crystal; case; method; remark; result
gaseous Zn(iPr)2⁺; doublet, cation of: diisopropylzinc; ωB97X-D3(BJ); -; "Hirshfeld atomic charge of Zn 0.56 e; Hirshfeld charge on each isopropyl ligand 0.22 e; Hirshfeld ρ_s(Zn) 0.02; Hirshfeld spin population on each isopropyl ligand 0.49"
gaseous ZnCl(OH); name: chloro(hydroxo)zinc; ωB97X-D3(BJ); -; "Hirshfeld atomic charge of Zn 0.59 e; Hirshfeld atomic charge of Cl -0.29 e; charge on the hydroxy group from Hirshfeld population analysis -0.30 e"
gaseous ZnCl(OiPr); name: chloro(isopropoxo)zinc; ωB97X-D3(BJ); -; "Hirshfeld atomic charge of Zn 0.58 e; Hirshfeld atomic charge of Cl -0.30 e; Hirshfeld charge on the isopropoxide ligand -0.28 e"
gaseous ZnEt(iBu)⁺; doublet, cation of: ethyl(isobutyl)zinc; ωB97X-D3(BJ); -; "Hirshfeld atomic charge of Zn 0.56 e; total Hirshfeld charge of the C₂H₅ ligand 0.19 e; Hirshfeld charge on the isobutyl ligand 0.25 e; Hirshfeld ρ_s(Zn) 0.04; spin population (Hirshfeld) of the ethyl fragment 0.48; Hirshfeld spin population on the isobutyl ligand 0.48"
gaseous ZnF(OH)⁻; doublet, anion of: fluoro(hydroxo)zinc; ωB97X-D3(BJ); -; "Hirshfeld atomic charge of Zn -0.01 e; Hirshfeld atomic charge of F -0.52 e; charge on the hydroxy group from Hirshfeld population analysis -0.47 e; Hirshfeld ρ_s(Zn) 0.86; Hirshfeld ρ_s(F) 0.06; Hirshfeld spin population on the hydroxo ligand 0.08"
gaseous ZnEt(NMe2); name: (dimethylamido)(ethyl)zinc; ωB97X-D3(BJ); -; "Hirshfeld atomic charge of Zn 0.50 e; total Hirshfeld charge of the C₂H₅ ligand -0.21 e; Hirshfeld charge on the NMe2 ligand -0.29 e"
gaseous ZnH(SMe); name: hydrido(methanethiolato)zinc; ωB97X-D3(BJ); -; "Hirshfeld atomic charge of Zn 0.41 e; Hirshfeld charge q of the H atom bonded only to the central Zn -0.16 e; Hirshfeld charge on the methanethiolato ligand -0.25 e"
gaseous Zn(SH)⁺; singlet, cation of: (sulfanyl)zinc; ωB97X-D3(BJ); -; "Hirshfeld atomic charge of Zn 0.91 e; Hirshfeld charge of the sulfanyl group 0.09 e"
gaseous ZnEt(NHtBu)⁺; doublet, cation of: (tert-butylamido)(ethyl)zinc; ωB97X-D3(BJ); -; "Hirshfeld atomic charge of Zn 0.61 e; total Hirshfeld charge of the C₂H₅ ligand -0.07 e; Hirshfeld charge on the tert-butylamido ligand 0.47 e; Hirshfeld ρ_s(Zn) 0.05; spin population (Hirshfeld) of the ethyl fragment -0.01; Hirshfeld spin population on the tert-butylamido ligand 0.96"
gaseous ZnEt2(NH3)⁻; doublet, in loosely held pieces, anion of: amminediethylzinc; ωB97X-D3(BJ); "more diffuse functions might bind the anion more; the ion is at best metastable"; "Hirshfeld atomic charge of Zn -0.01 e; Hirshfeld ρ_s(Zn) 0.63"
gaseous ZnMeF⁻; doublet, anion of: fluoro(methyl)zinc; ωB97X-D3(BJ); the ion is at best metastable; "Hirshfeld atomic charge of Zn -0.06 e; Hirshfeld (stockholder) charge of the coordinated methyl group -0.43 e; Hirshfeld atomic charge of F -0.51 e; Hirshfeld ρ_s(Zn) 0.77; methyl Hirshfeld spin population 0.19; Hirshfeld ρ_s(F) 0.04"
gaseous Zn(OH)⁺; singlet, cation of: hydroxozinc; ωB97X-D3(BJ); -; "Hirshfeld atomic charge of Zn 1.11 e; charge on the hydroxy group from Hirshfeld population analysis -0.11 e"
gaseous ZnCl(OtBu)⁻; doublet, anion of: (tert-butoxo)chlorozinc; ωB97X-D3(BJ); -; "Hirshfeld atomic charge of Zn 0.08 e; Hirshfeld atomic charge of Cl -0.49 e; net Hirshfeld charge on the OtBu ligand -0.59 e; Hirshfeld ρ_s(Zn) 0.83; Hirshfeld ρ_s(Cl) 0.09; Hirshfeld-integrated spin density ρ_s on the tert-butoxide group 0.07"
gaseous Zn(OSiMe3); name: (trimethylsiloxo)zinc; ωB97X-D3(BJ); -; "Hirshfeld atomic charge of Zn 0.38 e; Hirshfeld charge on the trimethylsiloxo ligand -0.38 e; Hirshfeld ρ_s(Zn) 0.89; Hirshfeld spin population on the trimethylsiloxo ligand 0.11"
gaseous Zn(SH); name: (sulfanyl)zinc; ωB97X-D3(BJ); -; "Hirshfeld atomic charge of Zn 0.26 e; Hirshfeld charge of the sulfanyl group -0.26 e; Hirshfeld ρ_s(Zn) 0.80; Hirshfeld spin population on the sulfanyl ligand 0.20"
gaseous ZnCl(hmds)⁻; doublet, anion of: (bis(trimethylsilyl)amido)chlorozinc; ωB97X-D3(BJ); -; "Hirshfeld atomic charge of Zn 0.17 e; Hirshfeld atomic charge of Cl -0.47 e; Hirshfeld charge on the bis(trimethylsilyl)amido ligand -0.70 e; Hirshfeld ρ_s(Zn) 0.73; Hirshfeld ρ_s(Cl) 0.09; Hirshfeld spin population on the bis(trimethylsilyl)amido ligand 0.18"